Formula; Space group; Case; Functional; Remark; Result
Zr2Ta3Ir; P63/mmc; (10-10) surface, 4.8 Å film; PBEsol; -; density of states within about 0.2 eV of the Fermi level 1.527 states/eV per atom
rhombohedral Co₃Ga₃Ge; R-3m; neutral Ge_{Co} center, 28-atom cell, chemical potentials of the pure elements; HSE06; doubtful: it includes the strain energy of another functional's geometry; defect formation energy 2.74 eV